First-principles data

* cesium lead fluoride (Cs2PbF4) (No. 139): r2SCAN ΔH_f -2.7 eV/atom
* Zr-Pd-Al compound ZrPdAl (No. 190): r2SCAN ΔH_f -0.8 eV/atom
* Ag-Au-Sn compound AgAuSn4 (No. 10): r2SCAN ΔH_f 0.0 eV/atom
* Mg-Ag-Ga compound MgAg5Ga (No. 123): r2SCAN ΔH_f 0.0 eV/atom
* rubidium mercury gold chloride (RbHg2AuCl8) (No. 2): r²SCAN+rVV10 ΔH_f -1.0 eV/atom
* Ag4SbTe (No. 123): r2SCAN ΔH_f 0.0 eV/atom
* barium lanthanum ruthenium oxide (Ba4LaRu3O12) (No. 8): r2SCAN ΔH_f -2.3 eV/atom
* scandium gallium boride (Sc2GaB2) (No. 65): r2SCAN ΔH_f -0.7 eV/atom
* potassium sodium tin fluoride (KNaSnF6) (No. 33): r2SCAN ΔH_f -3.0 eV/atom
* C6H6LaNO8S (P-1): r²SCAN+rVV10 ΔH_f -1.0 eV/atom
* lithium silver magnesium chloride (Li2Ag2MgCl6) (No. 12): r2SCAN ΔH_f -1.6 eV/atom
* Pa6CBr15 (No. 229): r²SCAN+rVV10 ΔH_f -1.5 eV/atom
* Zn2MnSiO6 (No. 4): r²SCAN+U ΔH_f -2.1 eV/atom
* Zr-Ti-Mn compound ZrTi4Mn5 (No. 123): r2SCAN ΔH_f -0.1 eV/atom
* lanthanum palladium platinum antimonide (La2PdPtSb2) (No. 156): r²SCAN+rVV10 ΔH_f -1.3 eV/atom
* lithium ruthenium oxide (LiRu3O8) (No. 14): r2SCAN ΔH_f -1.2 eV/atom
* MgZrSb2 (Imm2): r²SCAN+rVV10 ΔH_f -0.6 eV/atom
* sodium calcium cobalt fluoride (Na2CaCoF6) (No. 14): r²SCAN+U ΔH_f -3.1 eV/atom
* Ca-Au-In-Al compound CaAu4In2Al (No. 166): r2SCAN ΔH_f -0.4 eV/atom
* Fe-Ru-Ir compound FeRu2Ir9 (No. 123): r2SCAN ΔH_f -0.1 eV/atom
* barium hafnium arsenide (BaHfAs2) (No. 166): r²SCAN+rVV10 ΔH_f -1.3 eV/atom
* Cs2Al2O(OH)6 (No. 41): r2SCAN ΔH_f -1.9 eV/atom
* sodium copper ruthenium chloride (NaCu2RuCl8) (No. 2): r²SCAN+U+rVV10 ΔH_f -0.9 eV/atom
* calcium nickel carbide (Ca4Ni13C4) (No. 65): r2SCAN ΔH_f -0.1 eV/atom
* RbK2NpBr6 (P21/c): r²SCAN+U ΔH_f -2.0 eV/atom
* AgCrTiSe4 (Ima2): r2SCAN ΔH_f -0.9 eV/atom
* Sr2Co(PO4)2 (No. 14): r²SCAN+U ΔH_f -2.9 eV/atom
* yttrium scandium indium carbide (Y2Sc4In3C3) (No. 15): r2SCAN ΔH_f -0.7 eV/atom
* lanthanum iron boride (La2Fe3B5) (No. 5): r2SCAN ΔH_f -0.3 eV/atom
* Sr-Pd-Cu compound Sr2Pd2Cu (No. 71): r2SCAN ΔH_f -0.5 eV/atom
* La6As3P2Te (No. 12): r²SCAN+rVV10 ΔH_f -1.9 eV/atom
* rubidium cerium uranium telluride (Rb2CeUTe4) (No. 10): r²SCAN+rVV10 ΔH_f -1.4 eV/atom